Task: estimate the r2SCAN+rVV10 with HSE06 band edges + a hydrogenic model with r2SCAN's band mass result for a Li interstitial (Liᵢ) in 2H-WS₂ [P6₃/mmc] (best-case growth conditions for incorporation, μ_Li = -1.58 eV with the elemental standard state as zero) (remark: a lower state may be missing; not checked against measurements).
Answer: energy of formation for net charge 0 with the electron chemical potential at the VBM 1.41 eV

Q: What does r2SCAN+rVV10 with HSE06 band edges give for an In substitutional on Ge (InGe) in cristobalite-like GeSe₂ [I-42d] (best-case growth conditions for incorporation, μ_In = -1.68 eV and μ_Ge = -0.9 eV with the elemental standard states as zero) (remark: not checked against measurements)?
A: The energy of formation for net charge 0 with the electron chemical potential at the VBM is 1.00 eV, the energy of formation for net charge -1 with the electron chemical potential at the VBM is 1.44 eV and the defect formation energy at mid-gap is 0.25 eV.

Task: estimate the r2SCAN with HSE06 band edges result for Mg on Ta's site in B-Ta2O5 [C2/c] (in the growth that favours it most, with chemical potentials relative to the elements of -5.48 eV for Mg and -8.07 eV for Ta) (remark: not checked against measurements).
Answer: energy of formation for net charge +1 with the electron chemical potential at the VBM 3.79 eV, energy of formation for net charge 0 with the electron chemical potential at the VBM 5.07 eV, energy of formation for net charge -3 with the electron chemical potential at the VBM 9.33 eV and defect formation energy at mid-gap 2.22 eV

Task: estimate the r2SCAN with HSE06 band edges result for a Mg interstitial (Mgᵢ) in anatase (TiO₂) (best-case growth conditions for incorporation, μ_Mg = -2.3 eV with the elemental standard state as zero) (remark: a lower state may be missing; not checked against measurements).
Answer: energy of formation for net charge +2 with the electron chemical potential at the VBM -6.14 eV and defect formation energy at mid-gap -2.51 eV

Task: estimate the r2SCAN with HSE06 band edges + a hydrogenic model with r2SCAN's band mass result for Bi on Si's site in diamond cubic Si [Fd-3m] (in the growth that favours it most, with chemical potentials relative to the elements of 0 eV for Bi and 0 eV for Si) (remark: not checked against measurements).
Answer: energy of formation for net charge 0 with the electron chemical potential at the VBM 1.97 eV

Q: What does r2SCAN with HSE06 band edges give for Ba on Ce's site in ceria (CeO2) [Fm-3m] (in the growth that favours it most, with chemical potentials relative to the elements of -4.87 eV for Ba and -8.97 eV for Ce) (remark: not checked against measurements)?
A: The energy of formation for net charge +2 with the electron chemical potential at the VBM is 1.69 eV, the energy of formation for net charge 0 with the electron chemical potential at the VBM is 3.55 eV, the energy of formation for net charge -1 with the electron chemical potential at the VBM is 5.03 eV, the energy of formation for net charge -2 with the electron chemical potential at the VBM is 5.75 eV and the defect formation energy at mid-gap is 2.12 eV.

Task: estimate the r2SCAN with HSE06 band edges result for an Ag interstitial (Agᵢ) in alpha-GaN (best-case growth conditions for incorporation, μ_Ag = 0 eV with the elemental standard state as zero) (remark: a lower state may be missing; not checked against measurements).
Answer: energy of formation for net charge +1 with the electron chemical potential at the VBM 5.05 eV and defect formation energy at mid-gap 6.65 eV

Q: What does r2SCAN with HSE06 band edges give for a C substitutional on O (CO) in ZrO₂ [P4₂/nmc] (best-case growth conditions for incorporation, μ_C = 0 eV and μ_O = -4.58 eV with the elemental standard states as zero) (remark: not checked against measurements)?
A: The energy of formation for net charge -1 with the electron chemical potential at the VBM is 7.34 eV and the energy of formation for net charge -2 with the electron chemical potential at the VBM is 10.04 eV.